dimorphite (As4S3) [Pnma] ((001) plane strained biaxially by +0.5%) was studied in r2SCAN+D3(BJ), where its hole mass (harmonic mean over directions) equals 2.400 m_e.